Computed values

Q: What does LAK on r2SCAN geometries give for an O atom (bonded to 1 In, 1 Ga and 2 Zn; 2.57 Å from the defect) at interstitial H (charge +1; as a hydroxyl; nearest metals In at 2.3 Å, Zn at 2.4 Å, Zn at 2.4 Å, Ga at 2.7 Å and In at 2.8 Å) in InGaZnO4 quenched into the amorphous state at 3 K ps⁻¹ (remark: such values missed their lab check; a learned potential made the glass; includes a lasting rearrangement of the glass)?
A: The C_Q(¹⁷O) is -3.15 MHz.

Q: What does r2SCAN meta-GGA give for an O atom (bonded to 1 In, 1 Ga and 2 Zn; 3.00 Å from the defect) at an O vacancy (charge 0; the missing O was bonded to 1 Ga and 2 Zn; nearest metals Ga at 1.6 Å, Zn at 1.6 Å, Zn at 2.8 Å, Zn at 3.0 Å and Zn at 3.3 Å) in a-InGaZnO (In:Ga:Zn = 2:1:1) (remark: such values missed their lab check; a learned potential made the glass)?
A: The C_Q(¹⁷O) is 1.93 MHz and the EFG asymmetry parameter η is 0.63.

Task: estimate the LAK on r2SCAN geometries result for an O atom (bonded to 2 In and 1 Ga; 2.94 Å from the defect) at an O vacancy (charge +2; the missing O was bonded to 4 In; nearest metals In at 2.4 Å, Ga at 2.4 Å, In at 2.6 Å, In at 2.7 Å and In at 2.7 Å) in a-InGaZnO (In:Ga:Zn = 3:1:1) (remark: such values missed their lab check; a learned potential made the glass; the structure isn't a minimum in HSE06).
Answer: C_Q(¹⁷O) -3.16 MHz

Task: estimate the r2SCAN meta-GGA result for an O atom (bonded to 2 In and 2 Zn; 2.78 Å from the defect) at interstitial H (charge +1; as a hydroxyl; nearest metals Zn at 2.3 Å, Zn at 2.5 Å, In at 2.7 Å, Zn at 2.7 Å and In at 2.9 Å) in amorphous In-Zn oxide (In:Zn = 1:1) (remark: such values missed their lab check; a learned potential made the glass; includes a lasting rearrangement of the glass).
Answer: C_Q(¹⁷O) -1.57 MHz and EFG asymmetry parameter η 0.76